First-principles data

P on the Al site at the Σ3 (112)[1-10] symmetric tilt grain boundary of CsCl-type NiAl, with 1.24 solute atoms per square nanometre by DFT-r2SCAN → minimum P-Ni distance 2.26 Å, minimum P-Al distance 2.58 Å, change in grain boundary normal expansion with respect to the clean boundary -0.03 Å
P on the Ni site at the (101) twin boundary in MnP-type NiSi, with 0.99 solute atoms per square nanometre by DFT-r2SCAN (remark: a lower structure may exist) → minimum P-Ni distance 2.20 Å, minimum P-Si distance 2.46 Å, Bader charge on the phosphorus solute -0.63 e, change in grain boundary normal expansion with respect to the clean boundary 0.04 Å